C18H14N2S4 (P21/c), +1% biaxial strain in the (100) plane | DD-r2SCANH | calculated Eg (direct) 4.093 eV